r2SCAN, for the best-conducting or the mean polarisation gives YPd<sub>2</sub>Cd (Fm-3m) (remark: above a zero of ε1 at 2.59 eV that is too damped to count) a lowest plasmon energy (best-conducting or mean polarization) of 8.27 eV. r2SCAN+rVV10 gives TlZn<sub>2</sub>SbTe<sub>4</sub> (P-3m1) an E<sub>f</sub> of -0.32 eV/atom. r2SCAN+rVV10 predicts that Tl2CaSnS3 (R3m) has a density of 5.94 g/cm³ and an atomisation energy per atom of 3.78 eV/atom. r²SCAN gives barium disilicate (BaSi<sub>2</sub>O<sub>5</sub>) (Pmn2<sub>1</sub>) (no spin) a density of 3.75 g/cm³ and an atomisation energy per atom of 6.37 eV/atom. In experiments on BaSi2O5 (phase not stated), the density is 3.7 g/cm³ (orthorhombic). r²SCAN predicts that KAgCdAs<sub>4</sub> (I-4m2) has a V/N of 27.8 Å³/atom. Slack's formula on r2SCAN's elastic constants gives Cu2SiS3 (Imm2) a κ<sub>L</sub> (Slack, 300 K) of 6.1 W/mK. In the lab, Cu2SiS3 (high-temperature modification) shows a thermal conductivity of 2.3 W/(m K) (sample with excess S). r2SCAN+rVV10 gives LiAlAs2O7 (C2) a magnetic moment per atom of 0.00 μB per atom. rev-vdW-DF2 gives Ga<sub>2</sub>PSe (P-3m1) a magnetic moment per atom of 0.00 μB per atom. r2SCAN+U+rVV10 gives VBr2 (P-3m1) a minimum splitting between the top two valence bands near the VBM of 0.01 eV, an effective hole mass m<sub>h</sub>* along the direction of smallest mass of 4.89 m_0, a largest principal effective mass of holes of 6.35 m_0 and an energy separation between the highest and second-highest valence bands at the VBM k-point of 0.12 eV. r²SCAN predicts that RbTlBi<sub>2</sub>S<sub>4</sub> (R-3m) has a max(m<sub>e</sub>*, m<sub>h</sub>*) over all directions of 16.92 m_0. HSE gives TaI<sub>2</sub>Br<sub>3</sub> (Pmmn) a calculated VBM–CBM gap of 2.72 eV. r²SCAN predicts that CaZrSi<sub>2</sub>O<sub>7</sub> (C2) has an E<sub>f</sub> of -3.35 eV/atom.